Crystal & Symmetry & Case & Method & Near-Fermi-level density of states (DOS, window half-width ≈ 0.2 eV) [states/eV per atom] \\
\hline
WOF3 & Cmcm & isolated sheet, 1 layer & vdW-DF2 & 0.830 \\